Computed values

We ran ωB97X-D3(BJ) on the transition state of the gas-phase ligand exchange SiH(N(CH3)2)3 + GeH4 → SiH2(N(CH3)2)2 + GeH3N(CH3)2 (singlet-state reaction) and found that its Ge-N distance (forming bond) is 2.09 Å and its Ge-N Mayer bond order (forming bond) is 0.49.